Simulation summary

| Compound | Symmetry | System | Method | Remark | Result | expt. |
|---|---|---|---|---|---|---|
| Sn2SiGeO8 | Pmmm | - | r2SCAN meta-GGA | - | directionally averaged hole effective mass (harmonic mean) 1.738 m_e | - |
| InGaSSe | P3m1 | - | PBE+D3(BJ) | - | directionally averaged hole effective mass (harmonic mean) 0.247 m_e | - |
| Pb3WO5BrCl | Cmcm | -3% biaxial strain in the (010) plane | r2SCAN+SOC | - | directionally averaged hole effective mass (harmonic mean) 0.716 m_e; energy relative to the unstrained structure 10.57 meV atom⁻¹; mean in-plane stress (negative in compression) -2.903 GPa | - |
| Sr2TiSnO6 | P4/mmm | +1.12% shear deformation between [001] and [100] | DFT-LDA | doubtful | directionally averaged hole effective mass (harmonic mean) 1.098 m_e | - |
| tetragonal Cu2HgI4 | - | +1.2% biaxial strain parallel to (100) | DFT-LDA | - | directionally averaged hole effective mass (harmonic mean) 0.360 m_e; energy relative to the unstrained structure 0.609 meV atom⁻¹; mean in-plane stress (negative in compression) 0.267 GPa | - |
| Na2SiMoO6 | R-3 | - | DFT (PBEsol) | doubtful | directionally averaged hole effective mass (harmonic mean) 1.722 m_e | - |
| perovskite CsCdF3 | - | - | r2SCAN meta-GGA | doubtful | directionally averaged hole effective mass (harmonic mean) 1.085 m_e | - |
| CdZnS2 | P3m1 | +3% biaxial strain parallel to (11-20) | DFT-LDA | - | directionally averaged hole effective mass (harmonic mean) 0.404 m_e; energy relative to the unstrained structure 13.90 meV atom⁻¹; mean in-plane stress (negative in compression) 3.463 GPa | - |
| CdZnNb2S7 | C2 | - | DFT (PBEsol) | - | directionally averaged hole effective mass (harmonic mean) 0.491 m_e | - |
| InTe | - | 2D sheet, biaxially strained in plane by +0.5% | DFT-LDA | - | directionally averaged hole effective mass (harmonic mean) 3.823 m_e; energy relative to the unstrained structure 0.383 meV atom⁻¹; average in-plane stress (tensile positive) 0.308 N/m | - |
| Ge3Si7 | Cm | (100) plane strained biaxially by +2%, remaining dimensions unchanged | GFN1-xTB (tight binding) | - | directionally averaged hole effective mass (harmonic mean) 0.235 m_e; energy relative to the unstrained structure 10.15 meV atom⁻¹; mean in-plane stress (negative in compression) 3.359 GPa | - |
| WMoS3Se | Cm | +0.75% biaxial strain parallel to (100) | GFN1-xTB (tight binding) | doubtful: it relaxed to a cell whose proportions differ from the given one's by over 8% | directionally averaged hole effective mass (harmonic mean) 0.797 m_e; energy relative to the unstrained structure 1.251 meV atom⁻¹; mean in-plane stress (negative in compression) 1.496 GPa | - |
| YAlN2 | P4/mmm | - | DFT (PBEsol) | - | directionally averaged hole effective mass (harmonic mean) 0.221 m_e; isotropic shear modulus μ (Hill approximation) 139.5 GPa; Hill-averaged Young's modulus 334.9 GPa; elastic tensor component C11 376.4 GPa; elastic tensor component C12 76.60 GPa | - |
| PbCaSn2O6 | I-42m | - | DFT (PBE) | doubtful | directionally averaged hole effective mass (harmonic mean) 1.376 m_e | - |
| Na2Be3S4 | P-6m2 | - | DFT (PBEsol) | doubtful | directionally averaged hole effective mass (harmonic mean) 0.717 m_e | - |
| Al4PAs3 | Pmm2 | -0.8% biaxial strain parallel to (001) | DFT (PBEsol) | doubtful | directionally averaged hole effective mass (harmonic mean) 0.261 m_e | - |
| Mg3CdZn2O6 | P3m1 | P = 2.5 GPa | DFT (PBEsol) | - | directionally averaged hole effective mass (harmonic mean) 1.145 m_e | - |
| TaNbO5 | Pm | - | TPSS | doubtful | directionally averaged hole effective mass (harmonic mean) 2.170 m_e | - |
| W2Se3Te | P3m1 | at 8 GPa | DFT-LDA | - | directionally averaged hole effective mass (harmonic mean) 0.809 m_e | - |
| In3AlN4 | P3m1 | - | r2SCAN meta-GGA | - | directionally averaged hole effective mass (harmonic mean) 0.241 m_e; isotropic shear modulus μ (Hill approximation) 64.47 GPa; Hill-averaged Young's modulus 169.6 GPa; elastic tensor component C11 239.2 GPa; elastic tensor component C12 110.1 GPa | - |
| ZrSiC2 | P63mc | - | DFT (PBEsol) | - | directionally averaged hole effective mass (harmonic mean) 0.701 m_e | - |
| MgZn2S2Se | P3m1 | - | DFT (PBEsol) | - | directionally averaged hole effective mass (harmonic mean) 0.340 m_e; isotropic shear modulus μ (Hill approximation) 24.50 GPa; Hill-averaged Young's modulus 65.42 GPa; elastic tensor component C11 107.2 GPa; elastic tensor component C12 48.65 GPa | - |
| lonsdaleite (C) | - | (0001) plane strained biaxially by +1.6%, remaining dimensions unchanged | revPBE+D3(BJ) | - | directionally averaged hole effective mass (harmonic mean) 0.456 m_e; energy relative to the unstrained structure 11.43 meV atom⁻¹; mean in-plane stress (negative in compression) 19.70 GPa | C (diamond, Fd-3m): hole mass = 1.1 m_e (single crystal, effective mass from Hall data, natural p-type, Hall measurements) |
| PbFCl-type ZrOS | - | -2.4% biaxial strain parallel to (110) | r2SCAN meta-GGA | - | directionally averaged hole effective mass (harmonic mean) 0.502 m_e; energy relative to the unstrained structure 18.29 meV atom⁻¹; mean in-plane stress (negative in compression) -9.220 GPa | - |